Simulation summary

At the r²SCAN+U level, Ba2LuWO6 (R-3m) shows an average QTAIM charge of Ba of 1.58 e, an average QTAIM charge of Lu of 2.17 e, an average QTAIM charge of W of 2.86 e and an average QTAIM charge of O of -1.37 e.
According to DFT-r2SCAN, LaMg2Ni2 (I4/mmm) has an average QTAIM charge of La of 1.37 e, an average QTAIM charge of Mg of 1.36 e and an average QTAIM charge of Ni of -2.05 e.
At the DFT-r2SCAN level, Fe3Si (Immm, orthorhombic) shows an average QTAIM charge of Fe of 0.08 e and an average QTAIM charge of Si of -0.23 e.
At the DFT-r2SCAN level, Pt7MgSr2P3 (I-4m2, tetragonal) shows an average QTAIM charge of Sr of 1.41 e, an average QTAIM charge of Mg of 1.66 e, an average QTAIM charge of Pt of -0.58 e and an average QTAIM charge of P of -0.14 e.
According to DFT-r2SCAN, ZnAg (Cm, monoclinic) has an average QTAIM charge of Ag of -0.22 e and an average QTAIM charge of Zn of 0.22 e.
At the r²SCAN+U level, VSiO3 (C2/c, monoclinic) shows an average QTAIM charge of V of 1.55 e, an average QTAIM charge of Si of 3.31 e and an average QTAIM charge of O of -1.62 e.
According to DFT-r2SCAN, RuCr4 (I4/m, tetragonal) has an average QTAIM charge of Cr of 0.27 e and an average QTAIM charge of Ru of -1.09 e.
At the DFT-r2SCAN level, Ga3MgCa (Cmcm, orthorhombic) shows an average QTAIM charge of Ca of 1.39 e, an average QTAIM charge of Mg of 1.49 e and an average QTAIM charge of Ga of -0.96 e.
At the DFT-r2SCAN level, PtMg2BaGe (I4mm, tetragonal) shows an average QTAIM charge of Ba of 1.24 e, an average QTAIM charge of Mg of 1.49 e, an average QTAIM charge of Pt of -2.28 e and an average QTAIM charge of Ge of -1.94 e.
According to DFT-r2SCAN, ZnMg30SrO32 (P4/mmm, tetragonal) has an average QTAIM charge of Sr of 1.46 e, an average QTAIM charge of Mg of 1.74 e, an average QTAIM charge of Zn of 1.30 e and an average QTAIM charge of O of -1.72 e.
According to DFT-r2SCAN, YRuPdSi2 (I-4m2) has an average QTAIM charge of Y of 1.76 e, an average QTAIM charge of Ru of -0.95 e, an average QTAIM charge of Pd of -0.96 e and an average QTAIM charge of Si of 0.07 e.
According to DFT-r2SCAN, ZnPdY (P-62m, hexagonal) has an average QTAIM charge of Y of 1.68 e, an average QTAIM charge of Pd of -1.46 e and an average QTAIM charge of Zn of -0.22 e.
According to r²SCAN+U, Co3O2F4 (C2/m, monoclinic) has an average QTAIM charge of Co of 1.71 e, an average QTAIM charge of O of -1.05 e and an average QTAIM charge of F of -0.76 e.
At the DFT-r2SCAN level, TaZr5Si4 (P4/m, tetragonal) shows an average QTAIM charge of Zr of 1.22 e, an average QTAIM charge of Ta of 0.23 e and an average QTAIM charge of Si of -1.59 e.
At the DFT-r2SCAN level, ordered Mg0.25Zn0.75 (Pmmn, orthorhombic) shows an average QTAIM charge of Mg of 1.57 e and an average QTAIM charge of Zn of -0.52 e.
At the r²SCAN+rVV10 level, ordered SrSe0.25S0.75 (C2/m, monoclinic) shows an average QTAIM charge of Sr of 1.52 e, an average QTAIM charge of Se of -1.49 e and an average QTAIM charge of S of -1.53 e.
At the DFT-r2SCAN level, ordered Ba0.5Ca0.5 (Fd-3m, cubic) shows an average QTAIM charge of Ba of 0.48 e.
According to DFT-r2SCAN, GaZn2Cu (Pmmn, orthorhombic) has an average QTAIM charge of Cu of -0.22 e, an average QTAIM charge of Zn of 0.10 e and an average QTAIM charge of Ga of 0.03 e.
At the r²SCAN+rVV10 level, Co2Rb4S5 (P-1, triclinic) shows an average QTAIM charge of Rb of 0.81 e, an average QTAIM charge of Co of 0.90 e and an average QTAIM charge of S of -1.01 e.
At the r²SCAN+U level, SrCrP2O8 (P-1, triclinic) shows an average QTAIM charge of Sr of 1.71 e, an average QTAIM charge of Cr of 2.09 e, an average QTAIM charge of P of 3.86 e and an average QTAIM charge of O of -1.44 e.
At the DFT-r2SCAN level, Ag2PS3 (P212121) shows an average QTAIM charge of Ag of 0.46 e, an average QTAIM charge of P of 1.26 e and an average QTAIM charge of S of -0.73 e.
According to r²SCAN+rVV10, CsTe2F9 (P-1, triclinic) has an average QTAIM charge of Cs of 0.96 e, an average QTAIM charge of Te of 2.79 e and an average QTAIM charge of F of -0.73 e.
At the DFT-r2SCAN level, IrRu4Co (Amm2, orthorhombic) shows an average QTAIM charge of Co of 0.21 e, an average QTAIM charge of Ru of 0.04 e and an average QTAIM charge of Ir of -0.36 e.
At the DFT-r2SCAN level, Ni4LaSb2 (P4_2/mnm, tetragonal) shows an average QTAIM charge of La of 1.42 e, an average QTAIM charge of Ni of -0.14 e and an average QTAIM charge of Sb of -0.42 e.
At the r²SCAN+rVV10 level, ordered Cs1.5Rb0.5AgP (Pm, monoclinic) shows an average QTAIM charge of Cs of 0.69 e, an average QTAIM charge of Rb of 0.74 e, an average QTAIM charge of Ag of -0.20 e and an average QTAIM charge of P of -1.21 e.
At the DFT-r2SCAN level, BaSrGa4 (P6/mmm) shows an average QTAIM charge of Ba of 1.22 e, an average QTAIM charge of Sr of 1.39 e and an average QTAIM charge of Ga of -0.65 e.
According to r²SCAN+rVV10, TlPb2YCl8 (P2/m) has an average QTAIM charge of Tl of 0.76 e, an average QTAIM charge of Pb of 1.37 e, an average QTAIM charge of Y of 2.19 e and an average QTAIM charge of Cl of -0.71 e.
According to DFT-r2SCAN, PtGe2 (P-1) has an average QTAIM charge of Pt of -0.92 e and an average QTAIM charge of Ge of 0.46 e.
According to DFT-r2SCAN, RbPH2 (C2/c, monoclinic) has an average QTAIM charge of Rb of 0.81 e, an average QTAIM charge of P of 0.31 e and an average QTAIM charge of H of -0.56 e.
At the DFT-r2SCAN level, VSb (Pnma, orthorhombic) shows an average QTAIM charge of V of 0.93 e and an average QTAIM charge of Sb of -0.93 e.
At the DFT-r2SCAN level, VTa5 (Cmcm, orthorhombic) shows an average QTAIM charge of Ta of -0.05 e and an average QTAIM charge of V of 0.27 e.
At the DFT-r2SCAN level, Ga5CuHf (P4/mmm, tetragonal) shows an average QTAIM charge of Hf of 1.36 e, an average QTAIM charge of Cu of -0.30 e and an average QTAIM charge of Ga of -0.21 e.